Simulation summary

| Crystal | Symmetry | Functional | Cell volume per atom [A^3/atom] |
|---|---|---|---|
| AgSbH4F2 | I4/mmm | GGA-PBEsol | 14.7 |